Simulation summary

Mg2Ru2P (P4/mbm); rMGGAC; DOS within ~0.2 eV of EF: 0.318 states/eV per atom
monoclinic Ti2Pt2S5O3 (#8); HSEsol (remark: doubtful: it includes the strain energy of another functional's geometry); mixing energy relative to TiPtO4 and TiPtS4 in the I41md structure: -10.04 meV per atom
orthorhombic indium sulfide (#55), sheet, 2 ML; LDA; ionization energy: 6.39 eV
trigonal Rh5Co (#164), (10-10) surface plane, 4.6 Å thick film; HSE06 (remark: doubtful); work function Φ: 4.72 eV